First-principles data

## Zn5Te4S(010) surface (space group Imm2)
r²SCAN+rVV10 results
surface energy γ: 0.43 J/m²

## CuLuO2 (space group R-3m), temperature: 300
Boltzmann equation in r²SCAN results
average κL at 300 K (BTE, r2SCAN): 20.21 W m⁻¹ K⁻¹
κ_lat along the lowest-conductivity axis (T = 300 K, r²SCAN): 19.2 W m⁻¹ K⁻¹
max/min LTC anisotropy at 300 K (DFT-r2SCAN + BTE): 1.15
average relative linewidth ⟨Γ/ω⟩ at 300 K from the r2SCAN phonon Boltzmann equation: 1.50 %
wave-like tunneling fraction of the lattice thermal conductivity at 300 K from the Boltzmann transport equation with r2SCAN: 0.46 %

## Cd3Li2Te4 (space group P-43m)
r²SCAN, of the electrons alone, at long wavelengths results
refractive index anisotropy (Δn): 0.000
n: 2.543

## CsCu3O2 (space group P-3m1), temperature: 600, bands: hse06, carriers: holes, doping: 19
r²SCAN's bands fitted to HSE06's (with spin-orbit coupling) results
energy gap Eg of the band structure used, at the HSE06+SOC level: 2.76 eV

## BiHg2TaO3F3 (space group Pc)
r²SCAN+rVV10, from the optical spectrum results
free-carrier plasma energy: 3.33 eV

## GeSi3 (space group R-3m)
r2SCAN results
shear elastic modulus: 66 GPa
tensile modulus: 159 GPa

## ZrSc3N4 (space group Cmmm)
r2SCAN results
charge-current spin polarization Pj (majority spin positive): 0.00 %
ħω_p (minimum over directions): 4.91 eV
largest principal plasma frequency: 5.14 eV
ρλ: 16.7 10⁻¹⁶ Ω m²
ρλ along the best axis: 16.2 10⁻¹⁶ Ω m²
product of bulk resistivity and mean free path along the least favourable axis: 17.7 10⁻¹⁶ Ω m²

## Ba2Si5O12 (space group P2_13)
r²SCAN0 results
theoretical band gap Eg: 7.92 eV

## Nb3Li2O6 (space group P6_3/mcm)
PBEsol results
shear elastic modulus: 77 GPa
tensile modulus: 194 GPa

## Al4Os8Ge3Si6 (space group Cc)
PBEsol results
magnetic moment: 0.00 μB per atom

## Ca2HfZrN4 (space group I-4m2)
r2SCAN results
D_calc: 6.47 g/cm^3
energy relative to competing phases: 103 meV atom⁻¹
E_coh per atom: 6.11 eV atom⁻¹

## NbTeSe (space group Imm2)
PBEsol results
magnetic moment: 0.00 μB per atom

## Ag2CaNa (space group Fm-3m)
r2SCAN results
magnetic moment: 0.00 μB per atom

## Sn2PbO6(10-10) surface (space group P321)
r2SCAN results
surface energy γ: 1.34 J/m²

## NaCuSnGeTe3 (space group P63mc)
HSEsol results
magnetic moment: 0.00 μB per atom

## SnGeTe2 (space group R3m)
strained cells' stresses (r²SCAN) results
longitudinal modulus used as AMSET input: 37 GPa

## thortveitite-type lutetium disilicate(110) surface
r2SCAN results
surface energy γ: 1.16 J/m²

## HfCrSbO6 (space group P2_1/c)
r²SCAN+U results
shear elastic modulus: 98 GPa
tensile modulus: 253 GPa

## CdMg4S5 (space group I4/m), wavelength: 248, thickness: 2000, diameter: 50, bias: 3, gap: HSE06, bands: semilocal
HSE06, with r²SCAN's spin-orbit correction results
theoretical band gap energy Eg of the photodiode material: 3.01 eV

## CaLi2Si (space group Fm-3m)
r2SCAN results
cell volume per atom: 17.6 A^3/atom

## PtGeS (space group P213)
r²SCAN+rVV10 results
cell volume per atom: 16.9 A^3/atom

## NiCoZrYSb2 (space group R3m)
r2SCAN results
D_calc: 7.56 g/cm^3
energy relative to competing phases: 24 meV atom⁻¹
E_coh per atom: 4.90 eV atom⁻¹

## Sn3CrZn8O2N10(110) surface (space group Pc), spin polarisation off
r2SCAN results
remark: may be polar
surface energy γ: 1.32 J/m²

## NbNiLaBaO6 (space group P2_1/m)
r²SCAN+U results
cell volume per atom: 13.2 A^3/atom

## Rh5Ga3O12 (space group P1)
r2SCAN results
magnetic moment: 0.00 μB per atom

## EuO (space group Fm-3m)
r2SCAN results
magnetic moment: 3.49 μB per atom
experiment: saturation moment per atom = 3.5 μB (NaCl type, 0 K)

## Nb3HoO6 (space group Cm), spin polarisation off
r2SCAN results
ΔEf: -2.99 eV atom⁻¹

## Ga2SrP2 (space group R-3m)
r2SCAN results
D_calc: 4.29 g/cm^3
energy relative to competing phases: 12 meV atom⁻¹
E_coh per atom: 3.64 eV atom⁻¹

## Ni3Hg2O8 (space group C2/m), temperature: 300
derived from AMSET without the carriers' screening of phonons (r²SCAN's bands fitted to HSE06's, with spin-orbit coupling), and from the phonons' Boltzmann equation (r²SCAN+U) results
peak n-type ZT at 900 K with the lattice thermal conductivity scaled from 300 K: 0.51

## MoHfC2 (space group R-3m)
r2SCAN results
magnetic moment: 0.00 μB per atom

## Ag3NOF10 (space group P1)
r²SCAN+rVV10 results
cell volume per atom: 13.3 A^3/atom

## Zn2SiAs2Se (space group I-4m2), temperature: 300
Boltzmann equation in r²SCAN results
orientationally averaged κ_lat at 300 K from r2SCAN: 17.0 W m⁻¹ K⁻¹
smallest principal value of the lattice thermal conductivity tensor at 300 K from the Boltzmann transport equation with r²SCAN: 11.84 W m⁻¹ K⁻¹
max/min LTC anisotropy at 300 K (DFT-r2SCAN + BTE): 1.66
average relative linewidth ⟨Γ/ω⟩ at 300 K from the r2SCAN phonon Boltzmann equation: 0.75 %
wave-like tunneling fraction of the lattice thermal conductivity at 300 K from the Boltzmann transport equation with r2SCAN: 0.55 %